Calculated properties

When TeAsBr [P3m1, #156] (fixed TeAsCl cell) is calculated with HSE06+D3 (remark: without LO-TO splitting), the top zone-centre optical mode is 250 cm^-1.
When La2Zn2GeSn [Amm2, #38] is calculated with MACE-MPA-0 (machine-learned potential), the V/N is 25 Å³ per atom.
When CaSr2BaTe4 [P2/m, #10] is calculated with DFT-r2SCAN, the a-axis length is 8.236 Å, the cell parameter along the b axis is 4.756 Å, the cell parameter along the c axis is 8.243 Å, the density ρ is 4.707 g/cc, the mean nearest-neighbour (NN) spacing is 3.335 Å and the lattice angle β of the conventional cell is 109.4 degrees.
When Mg4Te3O [P-43m, #215] is calculated with rVV10, the bulk modulus B is 46 GPa.